PBEsol predicts that Rh₂BiSb (P-6m2) has a formation energy of -0.32 eV/atom.
r2SCAN gives Zr2Pd3Cd (P4mm) a formation energy of -0.66 eV/atom.